Compound, Space group, Theory, Result
SrCuAl₂Si, "C2, #5", r²SCAN+D3(BJ)-ATM, D(E) averaged from about 0.4 eV below to about 0.4 eV above E_F 0.217 states/eV per atom
ordered CdSe₀.₅Te₀.₅, "R-3m, #166", DFT (LDA), volume 24.2 Å³/atom
BaLaTe₂, "P4/mmm, #123", DFT-PBEsol, volume 36.4 Å³/atom
Zn₂ZrO₄, "C2/m, #12", MACE-MPA-0 (machine-learned potential), volume 13.6 Å³/atom